Calculated properties

According to r2SCAN meta-GGA, Ag3Sc3TiS8 [R-3m] (remark: has imaginary modes) has a maximum imaginary frequency in the phonon spectrum (given as negative) of -17 cm⁻¹, a maximum phonon frequency of 367 cm⁻¹ and a highest zone-centre LO frequency of 366 cm⁻¹.
At the r2SCAN+rVV10 level, CsSn₂Br₅ [I4/mcm] (remark: has imaginary modes) shows a maximum imaginary frequency in the phonon spectrum (given as negative) of -32 cm⁻¹, a maximum phonon frequency of 188 cm⁻¹ and a highest zone-centre LO frequency of 188 cm⁻¹.